When CaSnAs₂O₈ (C2/m, No. 12) is calculated with r²SCAN, the b-axis hole effective mass is 1.4 m_0, the hole mass along an axis tilted 14° from [101̄] is 3.1 m_0 and the hole mass along an axis tilted 7° from [101] is 31 m_0.